Relaxed structures from a DFT study of the Ga vacancy at the Ga core of the 30° Shockley partial in GaP (F-43m)

They can include metastable forms and reference structures, such as a clean host or a free molecule. Learned potentials proposed many of the starting structures, and made any amorphous part.

The defect in the perfect supercell (Ga287P288, charge -1), relaxed in r2SCAN:
575
Lattice="20.0321 -18.8864 0 20.0321 18.8864 0 0 0 15.4207" pbc="T T T"
P 20.027 -16.526 0.005
Ga 22.253 -15.739 0.002
P 15.585 -13.364 0.004
Ga 17.812 -12.582 0.001
P 11.128 -10.221 0.006
P 17.817 -10.221 -0.001
Ga 13.356 -9.438 0.003
P 13.359 -7.077 0.002
Ga 8.893 -6.296 0.006
P 8.896 -3.936 0.004
P 35.546 -3.925 0.024
Ga 4.43 -3.155 0.009
Ga 11.125 -3.152 0
P 4.437 -0.794 0.005
P 31.168 -0.77 0.004
P 37.819 -0.791 0.015
Ga 6.663 -0.012 0
Ga 33.386 0.021 0.005
Ga 40.044 -0.006 0.011
P 26.715 2.361 0.001
P 33.388 2.384 0.008
Ga 22.259 3.149 -0.001
Ga 28.939 3.157 0.005
Ga 35.614 3.161 0.006
P 22.251 5.51 0.004
P 28.933 5.518 0.007
Ga 24.478 6.296 0.006
Ga 31.16 6.304 0.006
P 17.774 8.665 0.01
P 24.472 8.657 0.011
Ga 19.999 9.443 0.015
Ga 26.698 9.445 0.009
P 19.989 11.803 0.035
P 26.696 11.805 0.011
Ga 22.219 12.587 0.018
P 22.235 14.948 0.016
Ga 17.746 15.721 0.025
Ga 15.141 12.611 0.312
Ga 32.742 -6.273 1.721
P 14.357 8.802 1.736
P 30.338 -7.068 1.842
Ga 18.922 -15.728 1.933
P 18.927 -13.367 1.929
P 25.607 -13.373 1.92
Ga 14.47 -12.582 1.932
Ga 21.153 -12.583 1.925
P 14.472 -10.221 1.931
P 21.161 -10.222 1.922
P 27.856 -10.218 1.909
Ga 10.011 -9.439 1.934
Ga 16.701 -9.438 1.927
Ga 23.39 -9.437 1.917
P 10.011 -7.078 1.934
P 16.707 -7.077 1.925
P 23.428 -7.077 1.911
Ga 12.241 -6.294 1.93
Ga 18.938 -6.293 1.921
Ga 25.675 -6.3 1.899
P 5.552 -3.935 1.936
P 12.242 -3.934 1.927
P 18.932 -3.932 1.92
P 25.632 -3.938 1.913
P 32.314 -3.923 1.889
Ga 7.78 -3.15 1.931
Ga 27.868 -3.162 1.899
Ga 14.47 -3.149 1.924
Ga 21.161 -3.147 1.919
Ga 34.501 -3.084 1.944
P 1.104 -0.784 1.937
P 7.785 -0.79 1.927
P 14.469 -0.79 1.921
P 21.153 -0.785 1.921
P 27.841 -0.794 1.921
P 34.504 -0.735 1.946
Ga 3.329 0.001 1.933
Ga 10.013 -0.002 1.923
Ga 16.695 0.003 1.92
Ga 23.382 -0.001 1.922
Ga 30.064 0.007 1.925
Ga 36.728 0.02 1.941
P 3.337 2.364 1.929
P 10.016 2.357 1.919
P 16.691 2.363 1.917
P 23.373 2.361 1.926
P 30.05 2.372 1.934
P 36.73 2.381 1.936
Ga 12.245 3.148 1.916
Ga 25.601 3.147 1.928
Ga 5.564 3.15 1.924
Ga 18.916 3.155 1.922
Ga 32.275 3.16 1.935
P 12.242 5.507 1.909
P 18.907 5.515 1.926
P 25.593 5.51 1.933
P 32.274 5.522 1.935
Ga 7.804 6.303 1.913
Ga 21.133 6.299 1.931
Ga 27.819 6.301 1.934
Ga 14.429 6.411 1.856
P 21.126 8.659 1.938
P 27.815 8.662 1.936
Ga 23.352 9.444 1.938
Ga 10.059 9.466 1.888
Ga 16.618 9.479 1.914
P 23.347 11.805 1.944
Ga 25.576 12.591 1.938
P 18.898 14.961 1.947
Ga 21.122 15.74 1.942
P 16.661 11.831 1.99
Ga 18.881 12.602 1.96
Ga 24.494 -12.584 3.847
P 24.507 -10.223 3.842
Ga 20.046 -9.438 3.849
Ga 26.739 -9.437 3.831
P 20.062 -7.077 3.845
P 26.818 -7.078 3.812
Ga 22.297 -6.294 3.837
Ga 29.093 -6.307 3.764
P 22.28 -3.933 3.844
P 28.978 -3.946 3.83
Ga 24.512 -3.153 3.839
Ga 31.204 -3.166 3.826
Ga 17.816 -3.147 3.848
P 17.812 -0.787 3.845
P 24.497 -0.79 3.848
Ga 13.356 0 3.847
Ga 20.038 0.003 3.848
Ga 26.727 -0.007 3.847
P 13.354 2.36 3.842
P 20.032 2.364 3.849
Ga 8.903 3.149 3.845
Ga 15.567 3.187 3.824
P 8.909 5.509 3.842
P 15.549 5.56 3.797
Ga 11.133 6.305 3.834
Ga 17.785 6.315 3.847
P 11.147 8.662 3.826
P 17.765 8.672 3.839
Ga 13.371 9.48 3.779
Ga 20.027 -18.881 3.866
P 20.034 -16.518 3.861
Ga 22.259 -15.733 3.857
P 15.584 -13.367 3.86
P 22.267 -13.371 3.852
Ga 17.811 -12.584 3.857
P 11.127 -10.222 3.862
P 17.817 -10.222 3.854
Ga 13.355 -9.438 3.858
P 13.359 -7.078 3.857
Ga 8.892 -6.294 3.862
Ga 15.59 -6.294 3.853
P 8.896 -3.934 3.859
P 15.587 -3.934 3.851
P 35.61 -3.922 3.875
Ga 4.437 -3.148 3.864
Ga 11.125 -3.148 3.854
P 4.445 -0.786 3.86
P 11.128 -0.788 3.851
P 31.175 -0.792 3.851
P 37.837 -0.776 3.87
Ga 6.671 0 3.855
Ga 33.389 0.019 3.872
P 6.677 2.361 3.851
P 26.715 2.358 3.855
P 33.386 2.38 3.868
Ga 22.258 3.15 3.853
Ga 28.939 3.153 3.86
Ga 35.614 3.158 3.864
P 22.25 5.511 3.858
P 28.933 5.516 3.862
Ga 24.477 6.298 3.86
Ga 31.159 6.303 3.862
P 24.471 8.66 3.865
Ga 26.697 9.448 3.863
Ga 19.997 9.451 3.858
P 13.395 11.832 3.884
P 20.008 11.811 3.886
P 26.694 11.809 3.867
Ga 15.611 12.591 3.948
Ga 22.234 12.591 3.876
P 22.243 14.953 3.869
Ga 17.794 15.747 3.88
Ga 25.663 -6.299 5.743
P 14.458 8.671 5.732
Ga 18.919 -15.733 5.788
P 18.924 -13.371 5.784
P 25.601 -13.377 5.775
Ga 14.469 -12.584 5.788
Ga 21.151 -12.585 5.779
P 14.472 -10.222 5.785
P 21.16 -10.224 5.776
P 27.837 -10.231 5.763
Ga 10.009 -9.437 5.789
Ga 16.701 -9.439 5.781
Ga 23.39 -9.44 5.769
P 10.008 -7.077 5.79
P 16.711 -7.078 5.779
P 23.421 -7.079 5.761
P 30.086 -7.087 5.763
Ga 12.24 -6.294 5.785
Ga 18.945 -6.294 5.776
Ga 32.304 -6.285 5.812
P 5.551 -3.934 5.792
P 12.242 -3.934 5.781
P 18.934 -3.934 5.774
P 25.626 -3.939 5.767
P 32.286 -3.927 5.788
Ga 27.857 -3.163 5.762
Ga 7.779 -3.149 5.787
Ga 14.471 -3.149 5.777
Ga 21.164 -3.148 5.773
Ga 34.509 -3.142 5.802
P 1.108 -0.783 5.794
P 7.785 -0.788 5.783
P 14.47 -0.789 5.773
P 21.154 -0.786 5.775
P 27.838 -0.797 5.774
P 34.5 -0.777 5.799
Ga 3.332 0.001 5.788
Ga 10.012 -0.002 5.778
Ga 16.693 0.01 5.765
Ga 23.382 -0.003 5.776
Ga 30.064 -0.008 5.779
Ga 36.723 0.007 5.797
P 3.338 2.363 5.784
P 10.015 2.358 5.773
P 16.686 2.375 5.752
P 23.372 2.36 5.78
P 30.051 2.36 5.785
P 36.726 2.37 5.792
Ga 5.564 3.148 5.779
Ga 12.241 3.148 5.769
Ga 25.599 3.146 5.782
Ga 18.915 3.157 5.774
Ga 32.274 3.157 5.794
P 12.243 5.507 5.761
P 18.905 5.518 5.774
P 25.592 5.51 5.787
P 32.273 5.519 5.79
Ga 7.796 6.296 5.769
Ga 14.465 6.312 5.754
Ga 21.132 6.302 5.784
Ga 27.816 6.305 5.786
P 21.121 8.663 5.787
P 27.813 8.665 5.79
Ga 10.036 9.44 5.754
Ga 16.684 9.449 5.79
Ga 23.35 9.446 5.791
P 23.347 11.807 5.808
Ga 18.917 12.596 5.831
Ga 25.576 12.591 5.798
P 18.912 14.958 5.808
Ga 21.134 15.741 5.8
P 16.703 11.808 5.872
P 20.03 -16.523 7.716
Ga 22.255 -15.738 7.711
P 15.583 -13.37 7.715
P 22.26 -13.376 7.707
Ga 17.81 -12.586 7.712
Ga 24.487 -12.591 7.702
P 11.127 -10.22 7.715
P 17.816 -10.224 7.708
P 24.495 -10.23 7.699
Ga 13.356 -9.438 7.713
Ga 20.044 -9.438 7.703
Ga 26.724 -9.448 7.691
P 13.36 -7.077 7.711
P 20.067 -7.077 7.703
P 26.735 -7.087 7.696
Ga 8.888 -6.295 7.719
Ga 15.592 -6.294 7.707
Ga 22.305 -6.295 7.699
Ga 28.958 -6.297 7.682
P 8.894 -3.935 7.714
P 15.588 -3.934 7.704
P 22.28 -3.935 7.701
P 28.953 -3.938 7.704
P 35.605 -3.929 7.742
Ga 4.436 -3.15 7.722
Ga 11.124 -3.151 7.709
Ga 24.511 -3.156 7.7
Ga 31.181 -3.154 7.723
Ga 17.816 -3.145 7.699
P 4.443 -0.789 7.717
P 11.126 -0.792 7.705
P 17.81 -0.784 7.693
P 24.496 -0.792 7.703
P 31.165 -0.786 7.716
P 37.832 -0.783 7.726
Ga 6.669 -0.004 7.711
Ga 13.354 -0.007 7.7
Ga 20.038 0.003 7.702
Ga 26.725 -0.009 7.705
Ga 33.389 0.002 7.728
Ga 40.055 0.001 7.721
P 6.674 2.357 7.707
P 13.355 2.351 7.693
P 20.029 2.366 7.703
P 26.713 2.357 7.708
P 33.387 2.367 7.72
Ga 8.901 3.142 7.701
Ga 15.581 3.143 7.689
Ga 22.257 3.15 7.707
Ga 28.935 3.159 7.705
Ga 35.612 3.153 7.72
P 8.904 5.502 7.697
P 15.579 5.5 7.678
P 22.247 5.513 7.713
P 28.931 5.52 7.711
Ga 11.132 6.287 7.69
Ga 17.8 6.3 7.71
Ga 24.475 6.298 7.715
Ga 31.159 6.306 7.716
P 11.133 8.646 7.686
P 17.794 8.66 7.721
P 24.467 8.66 7.721
Ga 13.354 9.448 7.671
Ga 20.017 9.447 7.725
Ga 26.694 9.447 7.719
P 26.689 11.807 7.728
Ga 22.232 12.59 7.745
P 22.242 14.952 7.731
Ga 17.795 15.739 7.736
P 13.351 11.809 7.784
P 20.005 11.807 7.769
Ga 15.572 12.596 7.788
Ga 18.915 -15.738 9.644
P 18.921 -13.374 9.639
P 25.594 -13.385 9.629
Ga 14.47 -12.582 9.642
Ga 21.148 -12.588 9.635
P 14.473 -10.221 9.64
P 21.154 -10.226 9.631
P 27.824 -10.242 9.62
Ga 10.009 -9.439 9.643
Ga 16.702 -9.437 9.636
Ga 23.381 -9.441 9.626
P 10.011 -7.079 9.643
P 16.711 -7.077 9.634
P 23.414 -7.08 9.637
P 30.052 -7.108 9.615
Ga 12.241 -6.295 9.638
Ga 18.943 -6.292 9.63
Ga 25.654 -6.297 9.645
P 12.241 -3.936 9.636
P 18.932 -3.93 9.628
P 25.62 -3.937 9.633
Ga 7.777 -3.154 9.643
Ga 14.471 -3.152 9.632
Ga 27.851 -3.159 9.643
Ga 21.162 -3.148 9.629
P 1.1 -0.791 9.65
P 7.781 -0.794 9.639
P 14.47 -0.793 9.627
P 21.153 -0.786 9.63
P 27.834 -0.791 9.635
Ga 3.325 -0.006 9.644
Ga 10.009 -0.011 9.633
Ga 16.698 -0.006 9.624
Ga 23.382 -0.003 9.632
Ga 30.051 0.027 9.632
P 10.011 2.347 9.628
P 3.332 2.356 9.639
P 16.695 2.351 9.617
P 23.372 2.36 9.635
P 30.045 2.385 9.632
P 36.723 2.364 9.647
Ga 5.558 3.141 9.634
Ga 12.24 3.129 9.621
Ga 25.6 3.145 9.637
Ga 18.917 3.151 9.633
Ga 32.274 3.16 9.644
P 12.24 5.483 9.613
P 18.909 5.513 9.642
P 25.592 5.509 9.641
P 32.274 5.522 9.642
Ga 7.788 6.284 9.624
Ga 14.467 6.268 9.607
Ga 21.135 6.3 9.644
Ga 27.817 6.3 9.641
P 14.47 8.622 9.575
P 27.813 8.662 9.644
Ga 10.023 9.416 9.619
Ga 32.247 -6.289 9.731
P 5.548 -3.938 9.65
P 32.264 -3.927 9.674
Ga 34.491 -3.158 9.674
P 34.493 -0.788 9.659
Ga 36.715 -0.001 9.655
P 21.126 8.661 9.657
Ga 16.68 9.446 9.653
Ga 23.352 9.444 9.653
P 16.625 11.806 9.748
P 23.334 11.805 9.678
Ga 18.864 12.586 9.702
Ga 25.567 12.588 9.66
P 18.893 14.949 9.671
Ga 21.119 15.732 9.658
Ga 26.713 -9.445 11.544
P 13.354 2.343 11.55
Ga 15.582 3.128 11.545
P 8.892 5.481 11.55
P 15.578 5.481 11.536
Ga 11.121 6.253 11.54
P 11.121 8.601 11.537
Ga 13.362 9.35 11.503
P 20.025 -16.529 11.571
Ga 22.25 -15.742 11.566
P 15.585 -13.365 11.57
P 22.257 -13.379 11.562
Ga 17.811 -12.583 11.567
Ga 24.484 -12.593 11.557
P 11.127 -10.221 11.57
P 17.816 -10.222 11.565
P 24.487 -10.229 11.552
Ga 13.356 -9.438 11.567
Ga 20.045 -9.437 11.561
P 13.36 -7.077 11.566
P 20.058 -7.076 11.561
P 26.793 -7.082 11.581
Ga 8.893 -6.297 11.572
Ga 15.591 -6.294 11.562
Ga 22.292 -6.294 11.562
Ga 29.05 -6.29 11.572
P 8.895 -3.938 11.569
P 15.587 -3.934 11.56
P 22.276 -3.933 11.559
P 28.981 -3.929 11.566
P 35.568 -3.943 11.619
Ga 4.426 -3.158 11.578
Ga 11.124 -3.154 11.564
Ga 24.506 -3.15 11.562
Ga 17.816 -3.147 11.558
Ga 31.203 -3.087 11.628
P 4.435 -0.797 11.572
P 11.125 -0.796 11.56
P 17.811 -0.787 11.556
P 24.495 -0.788 11.561
P 37.821 -0.793 11.584
P 31.154 -0.734 11.552
Ga 6.662 -0.013 11.566
Ga 13.354 -0.013 11.556
Ga 20.038 0 11.559
Ga 26.725 -0.005 11.566
Ga 33.385 0.019 11.584
Ga 40.045 -0.008 11.577
P 6.666 2.346 11.561
P 20.031 2.362 11.561
P 26.713 2.36 11.566
P 33.389 2.381 11.572
Ga 8.893 3.126 11.556
Ga 22.259 3.148 11.564
Ga 28.937 3.157 11.568
Ga 35.614 3.159 11.574
P 22.252 5.509 11.57
P 28.932 5.519 11.569
Ga 17.791 6.303 11.571
Ga 24.478 6.295 11.571
Ga 31.159 6.305 11.57
P 17.777 8.668 11.59
P 24.472 8.656 11.577
Ga 20.001 9.448 11.585
Ga 26.698 9.444 11.574
P 19.943 11.807 11.649
P 26.696 11.804 11.579
Ga 22.191 12.585 11.609
P 22.229 14.945 11.588
Ga 17.759 15.725 11.597
P 13.262 11.693 11.718
Ga 15.494 12.576 11.717
P 14.466 8.578 13.419
Ga 18.918 -15.732 13.499
P 18.925 -13.37 13.495
P 25.584 -13.396 13.484
Ga 14.47 -12.581 13.497
Ga 21.151 -12.585 13.491
P 27.786 -10.268 13.466
P 14.472 -10.22 13.495
P 21.159 -10.224 13.489
Ga 10.011 -9.439 13.499
Ga 16.701 -9.437 13.492
Ga 23.388 -9.438 13.486
P 30.234 -7.192 13.482
P 10.012 -7.079 13.499
P 16.707 -7.077 13.491
P 23.417 -7.078 13.489
Ga 12.242 -6.295 13.494
Ga 18.938 -6.292 13.488
Ga 25.657 -6.296 13.495
P 32.248 -4.014 13.451
P 5.549 -3.939 13.503
P 12.242 -3.935 13.492
P 18.931 -3.932 13.487
P 25.624 -3.935 13.488
Ga 7.777 -3.155 13.497
Ga 14.471 -3.15 13.489
Ga 27.859 -3.161 13.493
Ga 21.16 -3.147 13.487
Ga 34.389 -3.139 13.521
P 1.091 -0.8 13.505
P 7.78 -0.797 13.493
P 14.469 -0.792 13.486
P 21.153 -0.786 13.487
P 27.84 -0.792 13.491
P 34.496 -0.77 13.506
Ga 3.317 -0.013 13.499
Ga 10.008 -0.014 13.488
Ga 16.695 0 13.486
Ga 23.381 -0.001 13.489
Ga 30.063 0.016 13.498
Ga 36.711 0.009 13.508
P 3.325 2.349 13.494
P 10.007 2.342 13.484
P 16.69 2.36 13.484
P 23.373 2.361 13.492
P 30.048 2.379 13.497
P 36.727 2.373 13.501
Ga 5.55 3.131 13.489
Ga 12.236 3.121 13.477
Ga 25.601 3.147 13.494
Ga 18.916 3.151 13.489
Ga 32.275 3.162 13.5
P 12.233 5.471 13.47
P 18.909 5.511 13.494
P 25.594 5.51 13.498
P 32.274 5.524 13.498
Ga 14.463 6.241 13.467
Ga 7.777 6.263 13.477
Ga 21.135 6.298 13.498
Ga 27.819 6.301 13.499
P 21.125 8.658 13.508
P 27.816 8.661 13.501
Ga 9.976 9.349 13.463
Ga 23.351 9.441 13.506
Ga 16.642 9.467 13.515
P 23.344 11.801 13.515
Ga 25.574 12.587 13.505
P 18.871 14.939 13.526
Ga 21.103 15.721 13.514
Ga 18.759 12.578 13.592
P 16.47 11.818 13.718
P 32.473 -7 13.828
Ga 13.156 9.622 15.067
Ga 31.235 -3.139 15.338
P 22.263 -13.376 15.419
Ga 24.49 -12.589 15.415
P 24.502 -10.226 15.412
Ga 20.045 -9.437 15.416
Ga 26.732 -9.441 15.409
P 20.059 -7.076 15.415
P 26.827 -7.081 15.397
Ga 15.589 -6.293 15.419
Ga 22.293 -6.294 15.413
Ga 29.103 -6.31 15.409
P 15.587 -3.934 15.417
P 22.278 -3.932 15.413
P 28.997 -3.943 15.403
Ga 17.815 -3.146 15.415
Ga 24.509 -3.15 15.413
P 11.126 -0.793 15.417
P 17.81 -0.785 15.414
P 24.497 -0.787 15.416
Ga 13.354 -0.006 15.414
Ga 20.038 0.002 15.415
Ga 26.727 -0.004 15.416
P 6.664 2.346 15.417
P 13.352 2.351 15.41
P 20.031 2.363 15.416
Ga 8.89 3.125 15.412
Ga 15.575 3.15 15.415
P 8.887 5.478 15.404
P 15.57 5.509 15.409
Ga 11.117 6.241 15.4
Ga 17.791 6.307 15.419
P 11.074 8.578 15.38
